Computed values

compound, space group, case, theory, remark, result, experimental value
trigonal CSi3, P3m1, -2.4% uniaxial strain along [0001], GGA-PBE, -, "density of states within about 0.2 eV of the Fermi level 0.189 states/eV per atom; mean Fermi velocity 4.397 10⁵ m/s; uniaxial stress, positive in tension -6.803 GPa", -
tetragonal BaTiO3, -, -, PBEsol+U, doubtful, lowest optical phonon at the zone centre (negative if imaginary) 128.9 cm⁻¹, -
PtAl2, Fm-3m, on the lattice of PtIn2, GGA-PBE, -, mean distance to the nearest neighbour 2.805 Å; mean distance from the Al site to its 4 nearest neighbours 2.805 Å, -
alpha-quartz GeO2, P3221, +0.75% uniaxial strain along [1-100], SevenNet-0 (machine-learned potential), -, "energy relative to the unstrained cell 0.119 meV/atom; uniaxial stress, positive in tension 0.353 GPa", -
monoclinic W2HfS4Se2, Cm, -, PBE+D3(BJ), -, volume 19 Å³ per atom, -
trigonal Bi2SbTe3, P3m1, -2% biaxial strain in the (0001) plane, PBE+D3(BJ), -, strain normal to the (0001) plane 2.255 %, -
cubic CsKTe, F-43m, -, GGA-PBEsol, -, density 3.235 g/cm³; mean distance to the nearest neighbour 3.683 Å; lattice constant a 8.505 Å; mean distance from the Te site to its 8 nearest neighbours 3.683 Å, -
tetragonal CoNiSi4, P4/mmm, -, r²SCAN, -, lattice constant a 3.772 Å; lattice constant c 5.326 Å; density 5.041 g/cm³; mean distance to the nearest neighbour 2.300 Å, -
rock-salt BaSe, Fm-3m, -, GGA-PBE, -, density 4.809 g/cm³; mean distance to the nearest neighbour 3.342 Å; lattice constant a 6.685 Å; mean distance from the Se site to its 6 nearest neighbours 3.342 Å, "density = 5.02 g/cm³ (B1), a = 6.6 Å (cubic, 298 K)"
NaI, Fm-3m, -, r²SCAN, -, density 3.718 g/cm³; mean distance to the nearest neighbour 3.223 Å; lattice constant a 6.446 Å; mean distance from the Na site to its 6 nearest neighbours 3.223 Å, "density = 3.67 g/cm³ (undoped), a = 6.473 Å"
rhombohedral NaHF2, R-3m, -, HSE06@PBE, -, computed band gap 9.0 eV, -
orthorhombic CrWB2, Amm2, on the lattice of NbWB2, GGA-PBEsol, -, density of states within about 0.2 eV of the Fermi level 0.745 states/eV per atom; mean Fermi velocity 3.374 10⁵ m/s, -
breithauptite (NiSb), -, -, GGA-PBEsol, -, density of states within about 0.2 eV of the Fermi level 0.506 states/eV per atom; mean Fermi velocity 6.122 10⁵ m/s, -
monoclinic NiPS3, C2/m, -, rev-vdW-DF2, -, volume 18 Å³ per atom, -
trigonal SnSi3, P3m1, -1.6% biaxial strain in the (0001) plane, GGA-PBE, -, volume 23 Å³ per atom, -
hexagonal Pd6Ge2Si, P-6, +0.75% shear strain between [0001] and [11-20], GGA-PBE, -, computed band gap 0.0 eV, -
AuBr, -, "ultrathin sheet, +1% biaxial strain in its plane", PBE0@PBE, -, electron affinity 2.5 eV, -
Au7Ag3Sn2Bi3, P3m1, at 4.5 GPa, GGA-PBE, -, change in volume -5.300 %, -
Mg2SnCdO4, P4/mmm, -, GGA-PBEsol, -, lattice constant a 3.283 Å; lattice constant c 9.273 Å; density 5.713 g/cm³; mean distance to the nearest neighbour 2.237 Å, -
trigonal GeSiCSn, P3m1, -, MS2, -, density of states within about 0.2 eV of the Fermi level 0.174 states/eV per atom, -
MgBeSe2, P63mc, -, GGA-PBE, -, static dielectric constant 8, -
hexagonal SnMoS4, P-6m2, -, DFT-LDA, -, formation energy -0.6 eV per atom, -
tetragonal CoPb3Bi, P42/mnm, -, GGA-PBE, -, volume 27 Å³ per atom, -
hexagonal BN, -, at 3 GPa, r²SCAN, -, electron effective mass 0.46 electron masses, -
ScSbSe2Te, -, ultrathin sheet, GLLB-SC, -, computed band gap 2.0 eV, -
monoclinic Hf3Si3N8, C2, -, WC, doubtful: it includes the strain energy of another functional's geometry, formation energy -1.2 eV per atom, -
HfZrP2Br2, -, ultrathin sheet, GGA-PBEsol, -, mean distance to the nearest neighbour 2.601 Å; height between the outermost atoms 3.151 Å; lattice constant a 3.705 Å; lattice constant b 6.415 Å; mean distance from the Br site to its 3 nearest neighbours 2.844 Å, -
Ga3NPAs, P3m1, -, PET-OMat-S (machine-learned potential), -, elastic constant C44 41.32 GPa, -
trigonal In3GaSe2S2, P3m1, -3% biaxial strain in the (0001) plane, PBE+D3(BJ), -, lowest optical phonon at the zone centre (negative if imaginary) 17.31 cm⁻¹, -
hexagonal SnGe3, P63mc, -0.5% biaxial strain in the (0001) plane, MACE-MPA-0 (machine-learned potential), -, lowest optical phonon at the zone centre (negative if imaginary) 42.71 cm⁻¹, -
tetragonal Fe2RhNi, P4/mmm, -, WC, -, magnetic moment 1.9 μB per atom, -
SnSiO4, Cmmm, -, DFT-LDA, -, volume 10 Å³ per atom, -